First-principles data

formula, case, functional, remark, result
first transition state in the aqueous cleavage of the Ge-H bond of Ge(GeH3)(OH)2-H (a cluster model of germanium) by water, "3 further explicit waters, in pure water, associative path; at this point: Ge-O forms and 2 H transfers", ωB97M-V/SMD//B3LYP-D4, -, Wiberg bond order (WBO) of the germanium–hydrogen bond to the leaving group 0.89; IAO charge on the central Ge atom 1.04 e; leaving-hydrogen IAO charge -0.13 e; Ge-O WBO (bond being formed) 0.43
the first intermediate in the aqueous cleavage of the Ge-H bond of Ge(SiH3)(OH)2-H (a cluster model of SiGe) by OH⁻, "3 further explicit waters, etchant at 1 mol/L, associative path; at this point: adduct", ωB97M-V/SMD//B3LYP-D4, -, Wiberg bond order (WBO) of the germanium–hydrogen bond to the leaving group 0.88; IAO charge on the central Ge atom 1.00 e; leaving-hydrogen IAO charge -0.14 e
intermediate in the aqueous cleavage of the Ge-H bond of GeH(SiH3)F-H (a cluster model of SiGe) by water, "3 further explicit waters, in pure water, associative path; at this point: adduct", ωB97M-V/SMD//B3LYP-D4, -, Wiberg bond order (WBO) of the germanium–hydrogen bond to the leaving group 0.94; IAO charge on the central Ge atom 0.67 e; leaving-hydrogen IAO charge -0.09 e; Wiberg bond order (WBO) of the new germanium–oxygen bond 0.20
the transition state in the aqueous cleavage of the Ge-H bond of Ge(SiH3)2(OH)-H (a cluster model of SiGe) by water, "3 further explicit waters, in pure water, direct path with no adduct; at this point: Ge-O forms, Ge-H breaks and 2 H transfers", ωB97M-V/SMD//B3LYP-D4, -, Wiberg bond order (WBO) of the germanium–hydrogen bond to the leaving group 0.21; IAO charge on the central Ge atom 0.74 e; leaving-hydrogen IAO charge -0.34 e; Ge-O WBO (bond being formed) 0.58
the transition state in the aqueous oxidation of the Ge-H bond of Ge(GeH3)2(SiH3)-H (a cluster model of SiGe) by peracetic acid, "3 further explicit waters, etchant at 1 mol/L, one-step oxidation; at this point: Ge-O forms, H-O forms, Ge-H breaks and O-O breaks", ωB97M-V/SMD//B3LYP-D4, "probably too high, as this functional overestimates saddles with a long O-O bond", Wiberg bond order (WBO) of the germanium–hydrogen bond to the leaving group 0.69; IAO charge on the central Ge atom 0.01 e; leaving-hydrogen IAO charge 0.02 e; Ge-O WBO (bond being formed) 0.11
the transition state in the aqueous cleavage of the Ge-H bond of GeH(SiH3)2-H (a cluster model of SiGe) by HF, "3 further explicit waters, etchant at 1 mol/L, direct path with no adduct; at this point: Ge-F forms, Ge-H breaks and 4 H transfers", ωB97M-V/SMD//B3LYP-D4, -, Wiberg bond order (WBO) of the germanium–hydrogen bond to the leaving group 0.45; IAO charge on the central Ge atom 0.31 e; leaving-hydrogen IAO charge -0.22 e; Ge-F WBO (bond being formed) 0.27
transition state in the aqueous cleavage of the Ge-H bond of GeH(GeH3)2-H (a cluster model of germanium) by HF, "6 further explicit waters, etchant at 1 mol/L, direct path with no adduct; at this point: Ge-F forms, Ge-H breaks and H transfer", ωB97M-V/SMD//B3LYP-D4, -, Wiberg bond order (WBO) of the germanium–hydrogen bond to the leaving group 0.41; IAO charge on the central Ge atom 0.42 e; leaving-hydrogen IAO charge -0.24 e; Ge-F WBO (bond being formed) 0.31
second transition state in the aqueous cleavage of the Ge-H bond of Ge(GeH3)(OH)2-H (a cluster model of germanium) by HF2⁻, "3 further explicit waters, etchant at 1 mol/L, associative path; at this point: Ge-H breaks and H transfer", ωB97M-V/SMD//B3LYP-D4, -, Wiberg bond order (WBO) of the germanium–hydrogen bond to the leaving group 0.31; IAO charge on the central Ge atom 1.28 e; leaving-hydrogen IAO charge -0.28 e
transition state in the aqueous oxidation of the Ge-H bond of GeH2(GeH3)-H (a cluster model of germanium) by H2O2, "3 further explicit waters, etchant at 1 mol/L, one-step oxidation; at this point: Ge-O forms, H-O forms, Ge-H breaks, O-O breaks and 4 H transfers", ωB97M-V/SMD//B3LYP-D4, "probably too high, as this functional overestimates saddles with a long O-O bond", Wiberg bond order (WBO) of the germanium–hydrogen bond to the leaving group 0.59; IAO charge on the central Ge atom 0.34 e; leaving-hydrogen IAO charge 0.05 e; Ge-O WBO (bond being formed) 0.13
first transition state in the aqueous oxidation of the Ge-H bond of Ge(OH)3-H by HO2⁻, "3 further explicit waters, etchant at 1 mol/L, multistep oxidation; at this point: Ge-O forms", ωB97M-V/SMD//B3LYP-D4, -, Wiberg bond order (WBO) of the germanium–hydrogen bond to the leaving group 0.86; IAO charge on the central Ge atom 1.48 e; leaving-hydrogen IAO charge -0.12 e; Ge-O WBO (bond being formed) 0.08
transition state in the aqueous cleavage of the Ge-H bond of GeH(GeH3)2-H (a cluster model of germanium) by HF with acetic acid, "3 further explicit waters, etchant at 1 mol/L, its parts already together, direct path with no adduct; at this point: Ge-F forms, Ge-H breaks and 5 H transfers", ωB97M-V/SMD//B3LYP-D4, -, Wiberg bond order (WBO) of the germanium–hydrogen bond to the leaving group 0.44; IAO charge on the central Ge atom 0.41 e; leaving-hydrogen IAO charge -0.24 e; Ge-F WBO (bond being formed) 0.29
first transition state in the aqueous oxidation of the Ge-H bond of Ge(SiH3)F2-H (a cluster model of SiGe) by peracetic acid, "3 further explicit waters, etchant at 1 mol/L, multistep oxidation; at this point: Ge-O forms and H transfer", ωB97M-V/SMD//B3LYP-D4, -, Wiberg bond order (WBO) of the germanium–hydrogen bond to the leaving group 0.90; IAO charge on the central Ge atom 1.09 e; leaving-hydrogen IAO charge -0.09 e; Ge-O WBO (bond being formed) 0.26